{"compound": "amorphous In-Ga-Zn oxide (In:Ga:Zn = 3:1:1)", "system": "In atom (bonded to 5 O; 2.74 Å from the defect) at interstitial H (charge +1; as a hydroxyl; nearest metals In at 2.5 Å, Ga at 2.6 Å, Zn at 2.6 Å, In at 2.6 Å and In at 2.7 Å)", "method": "r²SCAN", "remark": "such values missed their lab check, which had only other elements; a learned potential made the glass", "¹¹⁵In nuclear quadrupole coupling constant (C_Q) [MHz]": 130, "electric-field-gradient (EFG) asymmetry η": 0.79}
{"compound": "rutile germanium oxide", "space_group": "P4₂/mnm", "system": "vanadium replacing Ge, spin magnetic moments of 0 and 1 μB in charge states +1 and 0, respectively", "method": "HSE", "remark": "such values missed their lab check", "0 K emission peak width (FWHM) for capture of a CBM electron by the +1 charge state [eV]": 0.60}
{"compound": "amorphous Ga-Zn-O with Ga:Zn = 1:2", "system": "Ga atom (bonded to 5 O at 1.84 to 2.12 Å), defect-free quenched configuration #4", "method": "HSE06 on r²SCAN geometries", "remark": "such values missed their lab check; a learned potential made the glass", "⁷¹Ga quadrupole coupling C_Q (eQV_zz/h) [MHz]": -11.6}
{"compound": "single-layer Al₂O₃ with an α-In₂Se₃-type structure", "system": "octahedral-metal form with centred middle anion (AbCaB), at the polar phase's lattice", "method": "GGA-PBEsol", "remark": "not checked against measurements", "total-energy difference E − E(polar) [meV per 5-atom cell]": -44.20}
{"compound": "the reaction SiH2Cl2* → SiH2Cl* + Cl* on Si-terminated IrSi(011) (axes b < a < c) precovered with 5.1 F per nm²", "system": "1.57 nm² cell", "method": "r²SCAN+rVV10//rev-vdW-DF2", "remark": "the same calculation in rev-vdW-DF2 missed its lab check on clean surfaces' barriers; only an estimate, as no saddle converged; the clean surface's value is doubtful; it binds differently on the clean surface", "TS energy shift, covered minus clean surface, gas-referenced [eV]": 0.50}
{"compound": "reaction Ru(EtCp)2* → Ru(cyclo[C(CHCH3)CHCHCHCH])(EtCp)* + H* on Al-terminated RuAl(100) precovered with 22.3 Ru per nm²", "system": "cell cross-section 1.61 nm^2", "method": "rev-vdW-DF2", "remark": "this method missed its lab check on clean surfaces' barriers; the search may have missed a lower arrangement of the layer; it binds differently on the clean surface", "TS energy shift, covered minus clean surface, gas-referenced [eV]": -5.68}
{"compound": "a shorted capacitor of wurtzite Al0.67Sc0.33N (0001) between Ta-ended TaN(111) electrodes", "system": "8 cation planes thick, ordered alloy with zigzag chains of the rarer cation, rock-salt TaN strained to fit the film, abrupt single-domain model, polarized from bottom to top, with one N moved from the film's outermost layer into the electrode at the bottom interface, one per 55 Å², neutral cell, planes counted from the interface that the polarization points away from", "method": "r²SCAN+rVV10", "remark": "not checked against measurements; the electrode is strained by up to 5.4%; an electrode reconstructed", "out-of-plane polar cation–anion displacement in cation layer 1 [Å]": 0.36, "out-of-plane polar cation–anion displacement in cation layer 2 [Å]": 0.46, "out-of-plane polar cation–anion displacement in cation layer 3 [Å]": 0.47, "out-of-plane polar cation–anion displacement in cation layer 4 [Å]": 0.47, "out-of-plane polar cation–anion displacement in cation layer 5 [Å]": 0.47, "out-of-plane polar cation–anion displacement in cation layer 6 [Å]": 0.47}
{"compound": "clean rutile TiO₂ (110) surface", "system": "ordered monolayer of the phosphonic acid C11H23O3P (R-PO(OH)2 → RPO3H* + H*, R = undec-10-enyl, H* on a surface anion)", "method": "rev-vdW-DF2", "remark": "not checked against measurements; sensitive to the slab's thickness; a small difference, which magnifies errors; at one density or more, protons moved, so the layer isn't quite the equation's product", "differential reaction energy per molecule from 2.61 to 3.49 molecules/nm² (negative = favorable) [eV]": -2.4}